First-principles data

With DFT-r2SCAN, we obtain for an O atom (bonded to 4 Zn; 2.97 Å from the defect) at an O vacancy holding one H (charge +1; as H on metal; the missing O was bonded to 1 In, 1 Ga and 1 Zn; nearest metals Ga at 2.0 Å, Zn at 2.0 Å, In at 2.5 Å, Zn at 3.2 Å and In at 3.4 Å) in a-InGaZnO₄ (remark: such values missed their lab check; a learned potential made the glass) a ¹⁷O QCC (C_Q) of 1.89 MHz and an asymmetry parameter of the nuclear quadrupole interaction of 0.58.